PBE+D3(BJ) run on beta-Sn₃N₄ (P6₃/m), Nᵢ[0] center, 28-atom simulation cell, Sn-rich chemical potentials (remark: doubtful: it includes the strain energy of another functional's geometry) finished: defect formation energy = 0.41 eV
rSCAN run on rutile GeO2 (P42/mnm) finished: theoretical bandgap = 2.24 eV [measured: band gap 4.68 eV (rutile)]
r2SCAN meta-GGA run on In₄AlPAs₄(11-20) surface (R3m), film 4.3 angstroms in thickness finished: theoretical bandgap = 2.00 eV
DFT (PBEsol) run on ordered CdS₀.₅Se₀.₅(11-20) surface (R3m), film 4.3 angstroms in thickness finished: electron affinity (EA) = 3.83 eV